| Crystal | Case | Method | Remark | Result |
|---|---|---|---|---|
| amorphous In-Ga oxide (In:Ga = 2:1) | O atom (bonded to 2 In and 1 Ga; 3.69 Å from the defect) at interstitial H (charge -1; as a hydroxyl; nearest metals Ga at 2.5 Å, In at 2.7 Å, In at 2.8 Å, In at 3.0 Å and In at 3.1 Å) | DFT (r2SCAN) | such values missed their lab check; a learned potential made the glass; it may ionize in a larger cell; metals trap two of the electrons, and in HSE06 such forms are almost never as stable as charge +1; includes a lasting rearrangement of the glass | ¹⁷O quadrupolar coupling constant C_Q 4.21 MHz; η_Q 0.41 |
| amorphous In-Zn mixed oxide with a molar In-to-Zn ratio of 5:1 | O atom (bonded to 2 In and 2 Zn at 1.96 to 2.39 Å), quenched sample no. 4, free of defects | HSE06 on r²SCAN geometries | such values missed their lab check; a learned potential made the glass; the sign means little, as η is near 1 | ¹⁷O quadrupolar coupling constant C_Q 1.67 MHz |
| amorphous In-Ga-Zn oxide (In:Ga:Zn = 10:1:1) | O atom (bonded to 3 In and 1 Ga; 3.10 Å from the defect) at an O vacancy (charge 0; the missing O was bonded to 2 Ga and 1 Zn; nearest metals Ga at 1.5 Å, Ga at 1.7 Å, Zn at 2.1 Å, Ga at 3.2 Å and In at 3.5 Å) | LAK on r²SCAN geometries | such values missed their lab check; a learned potential made the glass; it may ionize in a larger cell | ¹⁷O quadrupolar coupling constant C_Q -2.22 MHz |
| amorphous multicomponent oxide with In, Ga and Zn cations in a mole ratio of 1:2:1 | O atom (bonded to 1 In, 1 Ga and 1 Zn; 2.62 Å from the defect) at interstitial H (charge -1; as H on metal; nearest metals Ga at 1.6 Å, Zn at 2.6 Å, Ga at 2.8 Å, Zn at 2.9 Å and In at 3.0 Å) | DFT (r2SCAN) | such values missed their lab check; a learned potential made the glass; usually not the lowest form at this charge; includes a lasting rearrangement of the glass; the sign means little, as η is near 1 | ¹⁷O quadrupolar coupling constant C_Q 5.23 MHz; η_Q 0.90 |
| amorphous InGaZnO₄ | O atom (bonded to 1 In, 1 Ga and 1 Zn; 2.56 Å from the defect) at an O vacancy holding one H (charge -1; as H on metal; the missing O was bonded to 2 Ga and 1 Zn; nearest metals Ga at 1.4 Å, Zn at 1.9 Å, Ga at 2.3 Å, Ga at 3.0 Å and Zn at 3.4 Å) | DFT (r2SCAN) | such values missed their lab check; a learned potential made the glass; it may ionize in a larger cell; metals trap two of the electrons, and in HSE06 such forms are almost never as stable as charge +1 | ¹⁷O quadrupolar coupling constant C_Q 5.15 MHz; η_Q 0.59 |
| amorphous In-Ga mixed oxide with a molar In-to-Ga ratio of 1:5 | O atom (bonded to 3 Ga at 1.90 to 2.10 Å), quenched sample no. 5, free of defects | DFT (r2SCAN) | such values missed their lab check; a learned potential made the glass | ¹⁷O quadrupolar coupling constant C_Q -3.33 MHz; η_Q 0.86 |
| amorphous Ga-Zn oxide (Ga:Zn = 5:1) | O atom (bonded to 3 Ga; 2.84 Å from the defect) at interstitial H (charge +1; as a hydroxyl; nearest metals Ga at 2.3 Å, Ga at 2.4 Å, Ga at 2.5 Å, Ga at 2.6 Å and Ga at 3.4 Å) | LAK on r²SCAN geometries | such values missed their lab check; a learned potential made the glass; includes a lasting rearrangement of the glass | ¹⁷O quadrupolar coupling constant C_Q 5.52 MHz |
| amorphous multicomponent oxide with In, Ga and Zn cations in a mole ratio of 2:3:1 | O atom (bonded to 2 In and 1 Ga at 1.88 to 2.16 Å), quenched sample no. 4, free of defects | DFT (r2SCAN) | such values missed their lab check; a learned potential made the glass | ¹⁷O quadrupolar coupling constant C_Q 5.36 MHz; η_Q 0.31 |
| amorphous multicomponent oxide with In, Ga and Zn cations in a mole ratio of 3:2:1 | O atom (bonded to 1 Ga and 2 Zn; 2.97 Å from the defect) at an O vacancy (charge 0; the missing O was bonded to 1 Ga and 3 Zn; nearest metals Zn at 1.6 Å, Ga at 1.7 Å, Zn at 2.3 Å, Zn at 2.5 Å and In at 3.2 Å) | HSE06 on r²SCAN geometries | such values missed their lab check; a learned potential made the glass | ¹⁷O quadrupolar coupling constant C_Q 4.76 MHz |
| amorphous Ga-Zn mixed oxide with a molar Ga-to-Zn ratio of 1:1 | O atom (bonded to 1 Ga and 3 Zn; 3.87 Å from the defect) at an O vacancy holding one H (charge -1; as H on metal; the missing O was bonded to 2 Ga and 2 Zn; nearest metals Ga at 1.1 Å, Ga at 1.7 Å, Zn at 2.3 Å, Zn at 2.4 Å and Zn at 3.5 Å) | DFT (r2SCAN) | such values missed their lab check; a learned potential made the glass; metals trap two of the electrons | ¹⁷O quadrupolar coupling constant C_Q -3.15 MHz; η_Q 0.43 |
| amorphous Ga-Zn oxide (Ga:Zn = 1:2) | O atom (bonded to 1 Ga and 2 Zn; 2.82 Å from the defect) at an O vacancy holding one H (charge +1; as H on metal; the missing O was bonded to 1 Ga and 2 Zn; nearest metals Ga at 1.8 Å, Zn at 1.9 Å, Zn at 2.4 Å, Zn at 3.3 Å and Zn at 3.4 Å) | DFT (r2SCAN) | such values missed their lab check; a learned potential made the glass | ¹⁷O quadrupolar coupling constant C_Q 4.71 MHz; η_Q 0.59 |
| amorphous In-Ga-Zn oxide (In:Ga:Zn = 1:4:1) | O atom (bonded to 1 In and 2 Ga; 2.44 Å from the defect) at interstitial H (charge -1; as a hydroxyl; nearest metals Ga at 2.3 Å, Ga at 2.5 Å, Ga at 2.5 Å, Ga at 2.6 Å and Ga at 2.7 Å) | DFT (r2SCAN) | such values missed their lab check; a learned potential made the glass; it may ionize in a larger cell; metals trap two of the electrons, and in HSE06 such forms are almost never as stable as charge +1 | ¹⁷O quadrupolar coupling constant C_Q 5.05 MHz; η_Q 0.44 |